r2SCAN run on low quartz (SiO2), Zr_Si-S_O complex, most favourable atomic arrangement for each defect charge (remark: depends on the cell's size; not checked against measurements) finished: minimum eigenvalue of the elastic dipole tensor P(q = +2), electron chemical potential at the VBM (positive for a defect that expands the host) = -11.2 eV, intermediate principal value of the elastic dipole tensor (positive = expansive) for charge state +2, Fermi level at the VBM = 4.5 eV, maximum eigenvalue of the elastic dipole tensor Pij for q = +2 and EF = E_VBM (positive = expansive) = 19.6 eV
HSE06 run on V_O–F complex near the a-SiO2/β-Ga2O3(-201) interface, 1.0 Å inside β-phase Ga2O3 from interface #1 (remark: one site in one model) finished: net spin magnetic moment in charge state +1 = 0.00 Bohr magnetons, F–Si bond length, the shortest bond of the F atom, in charge state +1 = 1.634 Å, net atomic charge on the F atom from IAO population analysis, charge state +1 = -0.49 e
r²SCAN+rVV10 run on polar orthorhombic HfO2 (space group Pca2_1) with 6.25% of the cations replaced by Ca and 6.25% by W, cell and ions relaxed to zero stress, single Hf28Ca2W2O64 SQS cell finished: mean Bader net atomic charge on calcium = 1.58 e, mean Bader net atomic charge on hafnium = 2.73 e, mean Bader net atomic charge on tungsten = 3.14 e, mean Bader net atomic charge on oxygen = -1.34 e
r²SCAN ΔSCF on r²SCAN+rVV10 geometries run on hydroxyl-covered monoclinic ZrO2(001) with a bridging OH density of 7.5 × 10¹⁴ cm⁻², C atom (in C12H29N3Ta; bonded to N and 3 C) of the adsorbed product of the step O-H* + Ta(NtBu)(NEt2)3 → O-Ta(NtBu)(NEt2)2* + HNEt2, at a coverage of 0.93/nm² (remark: its lab check passed, but had no case like this; the product may have lower forms) finished: EB(C 1s) (adsorbate-free surface E_vac = 0, calibrated to one experimental line) = 290.52 eV